Crystal & System & Theory & Remark & Binding energy E$_b$ of the aluminum 2p3/2 level with respect to the vacuum level of the surface without adsorbates (calibrated to one measured line) [eV] \\
\hline
AlN(0001) slab with three F adatoms per four first-layer Al atoms & surface Al atom (bonded to 3 N; 2.0 Å below the adsorbate-free surface's top heavy atom) beside intact adsorbed MoO2Cl2, adsorbate coverage of 1.00 per nm² & PBEsol ΔSCF on r²SCAN+rVV10 geometries & its lab check passed, but had no case like this; the slab has an unscreened polarization field; the slab's own field lowers the top's lines by roughly 0.55 eV against the substrate's; its calibration, in a metal, may not carry over; a bond of the surface opens & 80.57 \\
bare alpha-Al$_2$O$_3$ (0001) & surface Al atom (bonded to 3 O, and to C of the adsorbate; 0.4 Å above the adsorbate-free surface's top heavy atom) beside intact adsorbed CH2, adsorbate coverage of 0.73 per nm² & HSE06 ΔSCF on r²SCAN+rVV10 geometries & its calibration, in a metal, may not carry over & 78.30 \\